[r²SCAN + dilute-defect thermodynamics] AuAl (P2₁/m), antisite aluminum on the gold sublattice (Al_Au), monoclinic cell with β = 92°, site of point symmetry m and multiplicity 2, lowest such form identified (remark: not checked against measurements): apparent activation energy of defect formation at 300 °C in the perfectly stoichiometric compound = 0.85 eV, apparent activation energy of defect formation at 300 °C for a 0.2 at.% Al excess = -0.01 eV, apparent activation energy of defect formation at 300 °C for a 0.2 at.% Au excess = 1.96 eV
[ωB97M-V/SMD//B3LYP-D4] acid hydrolysis of the Ge–N bond by aqueous H₃O⁺ in the Ge(OH)₃-NHGe(OH)₃ cluster model of an oxidized germanium nitride surface, 1 M etchant, 3 more waters treated explicitly, associative channel (remark: this method missed its lab check; a lower path may exist): contribution of the gas-phase electronic energy to Δ‡G at T = 25 °C = -63.4 kJ/mol, implicit solvation term in ΔG‡ (25 °C) = 20.5 kJ/mol, zero-point component ΔE_ZPE of the Gibbs activation energy at 25 °C = 16.7 kJ/mol, ΔH‡_thermal (25 °C, excl. ZPE) = -8.9 kJ/mol, entropic contribution (−TΔS‡) to the Gibbs free energy of activation at 25 °C = 74.0 kJ/mol
[DD-PBE0] interstitial fluorine in amorphous indium gallium zinc oxide (In:Ga:Zn = 1:1:2), site of a threefold-coordinated fluoride anion at charge -1, F bound to Zn at 1.98 and 2.04 Å and In at 2.46 Å, E_F at the bottom of the conduction band, ½F₂ reference (remark: a learned potential made the glass; not checked against measurements; one site in one model): E^f (q = -1) = -3.98 eV
[r²SCAN + Landauer transport] bcc Mo(110) / 3 atomic planes of N-terminated rock-salt TiN(111) / fcc Cu(111) junction, written from the bottom layer up, lattice-matched with 10:9:12 surface cells, strains up to 1.9%, close-packed rows misoriented by 0° at the lower interface and 29° at the upper (remark: this method missed its lab check on sharp joins of pure metals; an idealized interface): specific resistance = 7.37 fΩ m², R̄ (incident from bottom Mo) = 89.6 %, mean electron reflectance for downward incidence from the upper Cu = 89.1 %, Landauer G/A = 0.1212 ×10¹⁵ S/m²
[r²SCAN+rVV10] CoCl₂ (101̄4) surface, reaction CoI* + Cl* + HI(g) → CoI2* + HCl(g) at a top Co atom (originally bonded to 5 Cl), 1.49 nm² slab cell (remark: not checked against measurements): ligand uptake energy (negative = exothermic) = -0.12 eV
[r²SCAN+rVV10] unsupported 6-cation-layer HfO₂ (010) slab cleaved from the antipolar Pbca phase, hkl for a 10.0 × 5.2 × 5.0 Å cell, adsorbate-free, in-plane cell optimized, areas quoted as cleaved (remark: the same calculation in HSE06 missed its lab check; the k-mesh can miss a band edge): ionization energy (IE) from the bulk VBM to the mean vacuum level of the two faces = 9.31 eV
[RPBE on r²SCAN geometries] niobium subnitride (Nb₂N) (P3̄1m), vacancy-assisted molybdenum migration, substitutional on the Nb site, paired with a Nb vacancy, chemical potentials limited by the elemental phases or spontaneous vacancy formation, competing compounds neglected (remark: the same calculation in r2SCAN missed its lab check; a lower path may be missing; diffusion in real samples may be far faster): activation energy for diffusion including vacancy formation in the niobium-rich limit = 5.58 eV, activation energy for diffusion including vacancy formation in the nitrogen-rich limit = 4.36 eV
[r²SCAN+rVV10] rhombohedral Bi2Te3 (R-3m), Ga on Bi's site: QTAIM charge of the Ga atom with the defect in the 0 charge state = 0.67 e, QTAIM charge of the Ga atom with the defect in the -2 charge state = 0.38 e